First-principles data

compound, method, E_ads(O) at 1/4 ML [eV], incremental adsorption energy of O from 1/4 to 1/2 ML coverage [eV], ΔΦ at 1/4 ML [eV], ν⊥(O) at 1/4 ML [1/cm]
oxygen on Pt(111) at +3% strain, r2SCAN (VASP), -1.65, -1.12, 0.18, 431